First-principles data

compound, symmetry, system, theory, result, expt.
MoAsP, P2/c, -, r²SCAN, mean density of states in a window of roughly ±0.4 eV centred on EF 0.351 states/eV per atom, -
L12 Ni3Pt, No. 221, +2.4% shear strain between [110] and [001], LDA, magnetic moment 0.54 Bohr magnetons per atom, "unstrained Ni3Pt (Cu3Au type (L1_2), ordered, Pm-3m): saturation moment per atom = 0.38 μB (annealed, ordered; extrapolated to 0 K)"